DFT results

According to r2SCAN+rVV10, the reaction SiH3Cl(g) → SiH3* + Cl* (dissociative adsorption) at two neighbouring atoms of a step's edge (bare Si and bare Si) on otherwise H-terminated 4H-SiC(000-1) with bilayer steps (2.62 nm² cell) has a d(Si-Si) of the new bond, product of 2.39 Å and a d(Cl-Si) of the new bond, product of 2.12 Å.

According to r2SCAN+rVV10, the reaction SiH2Br2(g) → SiH2Br* + Br* (dissociative adsorption) at the two atoms of one dimer (bare Si and bare Si) on otherwise saturated H/Si(001)-(2×1) surface (2.36 nm² cell) has a length of the new Si-Si bond in the product of 2.33 Å and a d(Br–Si) of the new bond in the product of 2.25 Å.